Computed values

An In atom (with a share of the trapped electrons; neighbours O at 2.11, 2.21, 2.23 and 2.24 Å; nearest metal In at 2.81 Å; 2.28 Å from the defect) at an O vacancy holding one H (charge -1; as H on metal; the missing O was bonded to 4 In; nearest metals In at 2.0 Å, In at 2.3 Å, In at 2.3 Å, In at 2.3 Å and In at 3.6 Å) in amorphous oxide of In and Ga in the atomic ratio 3:1 was studied in DFT-r2SCAN (remark: not checked against measurements; a learned potential made the glass; it may ionize in a larger cell; metals trap two of the electrons, and in HSE06 such forms are almost never as stable as charge +1; without the cell's charged background, about 0.2 eV higher per unit of positive charge; with the core hole its sign may differ), where its initial-state indium 1s core-electron binding energy minus its mean value in the film without defects equals 0.04 eV and its In 1s binding energy shift without final-state effects, relative to the same atom in the absence of the defect equals -0.08 eV.